* amorphous InGaZnO4, O atom (neighbours Ga at 1.93 Å (which has 5 O), Zn at 2.15 Å (4 O), In at 2.23 Å (6 O), In at 2.23 Å (4 O); 2.47 Å from the defect) at an O vacancy (charge +2; the missing O was bonded to 1 In, 1 Ga and 1 Zn; nearest metals Ga at 2.1 Å, Zn at 2.1 Å, In at 2.5 Å, Ga at 3.0 Å and Zn at 3.4 Å), 1 eV broadening, energy scale calibrated to ZnO's measured peak: r²SCAN with half a core hole (remark: not checked against measurements; a learned potential made the glass) O K-edge XAS peak cross-section (1st of 4 peaks) 1.12 Mb, O K-edge XAS peak cross-section (peak 2 of 4) 1.29 Mb, photoabsorption cross-section σ at the 3rd of 4 O K-edge peaks 0.73 Mb, O K-edge absorption cross section at the 4th of 4 peaks 0.55 Mb